With r²SCAN, we obtain for CoFeScTa (P4mm) a density of states at the Fermi energy including spin-orbit interaction of 0.53 per eV per atom and an E_coh (SOC) of 5.35 eV/atom.